Cs2MoF6 (space group No. 164); PBEsol; formation energy: -2.72 eV/atom
Ba2Ag2Te2Se (space group C2/m); PBEsol (remark: without LO-TO splitting); highest zone-center phonon frequency: 171 cm-1